First-principles data

When a Hf atom (bonded to 4 Cl, and to O and F of the surface) of intact adsorbed HfCl4 on fluorinated monoclinic HfO2(001), with 7.6 bridging F per nm² (coverage 0.95 per nm²) is calculated with HSE06 ΔSCF on r²SCAN+rVV10 geometries (remark: its lab check passed, but had no case like this; one of several forms of this termination; the surface is metastable, as it has a lower form; its calibration, in a metal, may not carry over; less sure for a transition metal in a compound), the core-level Hf 4f7/2 binding energy (from the vacuum level of the adsorbate-free surface, calibrated to one measured line) is 23.08 eV.